First-principles data

At the PBEsol level, a silver substitutional on copper in trigonal Y2CuAl3 (P3m1, #156) (1-in-4 replacement) shows a density of states N(E) averaged over approximately EF ± 0.4 eV of 0.536 states/eV per atom.

At the TM level, an yttrium substitutional on gold in tetragonal Nb3Au2 (I4/mmm, #139) (1-in-10 replacement) shows a density of states N(E) averaged over approximately EF ± 0.4 eV of 0.716 states/eV per atom.

At the HSE06 level, an oxygen substitutional on phosphorus in tetragonal AgCu5P (P4/mmm, #123) (1-in-4 replacement) shows a density of states N(E) averaged over approximately EF ± 0.4 eV of 0.217 states/eV per atom.

According to HSE06, gersdorffite-P213 (NiAsS) has a density of states N(E) averaged over approximately EF ± 0.4 eV of 0.399 states/eV per atom.